First-principles data

Q: What does RPBE give for a single Co adatom at an A step (with a square microfacet) of Pt(111) (remark: the same calculation in r2SCAN+rVV10 missed its lab check on barriers)?
A: The upper-terrace surface diffusion activation energy, hop mechanism is 0.184 eV, the hopping activation energy along the base of the step is 0.687 eV, the step-edge crossing barrier for a downward hop, referenced to the adatom at the upper edge is 0.387 eV, the saddle-point energy for hopping down the step relative to the terrace-diffusion saddle point is 0.070 eV, the step-descent barrier by exchange, from the upper step edge is 0.298 eV and the ΔE<sub>ES</sub> for the exchange mechanism, E<sub>TS</sub>(descent) − E<sub>TS</sub>(terrace) is -0.018 eV.

Q: What does RPBE give for a single Au adatom at a close-packed step of Ag(100) (remark: the same calculation in r2SCAN+rVV10 missed its lab check on barriers)?
A: The upper-terrace surface diffusion activation energy, hop mechanism is 0.447 eV, the hopping activation energy along the base of the step is 0.266 eV, the step-edge crossing barrier for a downward hop, referenced to the adatom at the upper edge is 0.467 eV, the saddle-point energy for hopping down the step relative to the terrace-diffusion saddle point is 0.066 eV, the step-descent barrier by exchange, from the upper step edge is 0.468 eV and the ΔE<sub>ES</sub> for the exchange mechanism, E<sub>TS</sub>(descent) − E<sub>TS</sub>(terrace) is 0.066 eV.

Q: What does RPBE give for a single Ag adatom at a B step (with a triangular microfacet) of Mg(0001) (remark: the same calculation in r2SCAN+rVV10 missed its lab check on barriers; the adatom is metastable, as it's lower once it enters or rearranges the surface)?
A: The upper-terrace surface diffusion activation energy, hop mechanism is 0.042 eV, the hopping activation energy along the base of the step is 0.228 eV, the step-edge crossing barrier for a downward hop, referenced to the adatom at the upper edge is 0.159 eV, the saddle-point energy for hopping down the step relative to the terrace-diffusion saddle point is 0.011 eV, the step-descent barrier by exchange, from the upper step edge is 0.052 eV and the ΔE<sub>ES</sub> for the exchange mechanism, E<sub>TS</sub>(descent) − E<sub>TS</sub>(terrace) is -0.095 eV.

Task: estimate the DFT-PBEsol result for a single Zn adatom at a close-packed step of Al(100) (remark: the same calculation in r2SCAN+rVV10 missed its lab check on barriers).
Answer: upper-terrace surface diffusion activation energy, hop mechanism 0.636 eV, hopping activation energy along the base of the step 0.372 eV, step-edge crossing barrier for a downward hop, referenced to the adatom at the upper edge 0.720 eV, saddle-point energy for hopping down the step relative to the terrace-diffusion saddle point 0.076 eV, step-descent barrier by exchange, from the upper step edge 0.536 eV and ΔE<sub>ES</sub> for the exchange mechanism, E<sub>TS</sub>(descent) − E<sub>TS</sub>(terrace) -0.108 eV

Q: What does r2SCAN+rVV10 give for a single Bi adatom at an A step (with a square microfacet) of Au(111) (remark: this method missed its lab check on barriers)?
A: The upper-terrace surface diffusion activation energy, hop mechanism is 0.147 eV, the hopping activation energy along the base of the step is 0.525 eV, the step-edge crossing barrier for a downward hop, referenced to the adatom at the upper edge is 0.469 eV, the saddle-point energy for hopping down the step relative to the terrace-diffusion saddle point is 0.111 eV, the step-descent barrier by exchange, from the upper step edge is 0.067 eV and the ΔE<sub>ES</sub> for the exchange mechanism, E<sub>TS</sub>(descent) − E<sub>TS</sub>(terrace) is -0.291 eV.

Q: What does RPBE give for a single Rh adatom at a close-packed step of Ni(100) (remark: the same calculation in r2SCAN+rVV10 missed its lab check on barriers)?
A: The upper-terrace surface diffusion activation energy, hop mechanism is 0.851 eV, the hopping activation energy along the base of the step is 0.445 eV, the step-edge crossing barrier for a downward hop, referenced to the adatom at the upper edge is 1.224 eV, the saddle-point energy for hopping down the step relative to the terrace-diffusion saddle point is 0.373 eV, the step-descent barrier by exchange, from the upper step edge is 0.756 eV and the ΔE<sub>ES</sub> for the exchange mechanism, E<sub>TS</sub>(descent) − E<sub>TS</sub>(terrace) is -0.096 eV.

Q: What does RPBE give for a single Rh adatom at a close-packed step of V(110) (remark: the same calculation in r2SCAN+rVV10 missed its lab check on barriers; the adatom is metastable, as it's lower once it enters or rearranges the surface; the program warned about an electronic state)?
A: The upper-terrace surface diffusion activation energy, hop mechanism is 0.345 eV, the saddle-point energy for hopping down the step relative to the terrace-diffusion saddle point is 1.165 eV and the ΔE<sub>ES</sub> for the exchange mechanism, E<sub>TS</sub>(descent) − E<sub>TS</sub>(terrace) is 0.253 eV.

Task: estimate the RPBE result for a single Au adatom at an A step (with a square microfacet) of Os(0001) (remark: the same calculation in r2SCAN+rVV10 missed its lab check on barriers).
Answer: upper-terrace surface diffusion activation energy, hop mechanism 0.121 eV, hopping activation energy along the base of the step 0.420 eV, step-edge crossing barrier for a downward hop, referenced to the adatom at the upper edge 0.045 eV and saddle-point energy for hopping down the step relative to the terrace-diffusion saddle point -0.303 eV